Simulation summary

We ran PBEsol ΔSCF on r2SCAN+rVV10 geometries on an N atom (bonded to 2 C and Si, and to Ru of the surface) of intact adsorbed SiMe3(NMe2) on bare Ru(0001) (coverage 0.99 per nm²) (remark: its lab check passed, but had no case like this) and found that its binding energy Eb of the nitrogen 1s level with respect to the Fermi energy after calibration to one experimental line is 399.43 eV.

We ran RPBE ΔSCF on r2SCAN+rVV10 geometries on an N atom (in C6H18HfN3; bonded to 2 C and Hf, and to Mo of the surface; one of 2 alike) of the adsorbed product of the step Hf(NMe2)4 → Hf(NMe2)3* + NMe2* on Mo(110) (clean surface) (θ = 0.89 nm⁻²) (remark: its lab check passed, but had no case like this; the product may have lower forms) and found that its binding energy Eb of the nitrogen 1s level with respect to the Fermi energy after calibration to one experimental line is 398.70 eV.

When an N atom (bonded to 2 C and Si; one of 2 alike) of gaseous bis(diethylamino)silane (SiH2(NEt2)2) (one molecule in free space) is calculated with PBEsol ΔSCF on r2SCAN+rVV10 geometries, the nitrogen 1s ionisation energy referred to the vacuum level and calibrated against one measured line is 403.69 eV and the ΔEB(N 1s) relative to N bound to 3 H in NH3(g) is -1.83 eV.

We ran PBEsol ΔSCF on r2SCAN+rVV10 geometries on NH2/NH3-terminated GaN(0001) (3:1, one adsorbate on each top Ga atom) (remark: its lab check passed, but had no case like this; the slab has an unscreened polarization field) and found that its N 1s core-level binding energy of an interior atom about 6 Å below the surface (relative to vacuum, calibrated against one experimental peak) is 401.15 eV.